The (100) surface of Sr2Au2Sb (space group Immm) (11.4 Å film) was studied in DFT-HSE06, where its DOS within ~0.2 eV of E<sub>F</sub> equals 0.254 states/eV per atom.
The (11-20) face of PdNiCu<sub>2</sub> (space group No. 166) (3.9 Å thick) was studied in DFT-HSE06, where its calculated energy band gap equals 0.00 eV.